Calculated properties

Sb on Ga's site in ZnInGaO4 (space group R3m) (ordered model, neutral) was studied in r²SCAN (remark: rough, as an atom is too loosely held to be harmonic), where its radial force constant of the shortest Sb–O pair equals 9.5 eV/Å², its Sb–O stretching force constant for the 2nd to 3rd nearest O atoms equals 6.3 eV/Å², its bond-stretching force constant k between Sb and its 4th closest O atom equals 4.1 eV/Å² and its bond-stretching force constant k between Sb and its 5th closest O atom equals 4.7 eV/Å².